Calculated properties

[TASK] O vacancy with added 2 H near the interface of SiO2 on Si(001) (model 3), 1.8 Å into the a-SiO2 from interface 1 (remark: one site in one model; one charge is only metastable; the passivant doesn't stay bonded at the defect; its depth differs with its charge; the same calculation in HSE06 missed its lab check): transition level above valence band of Si (+2/0) = -1.83 eV, transition level above valence band of Si (+1/0) = -3.93 eV